tetragonal La₃BiO₂ (#139), (110) slab by DFT (r2SCAN) => surface energy 0.69 J/m2
tetragonal In₂SbP (#122), (211) slab by DFT (r2SCAN) => surface energy 0.62 J/m2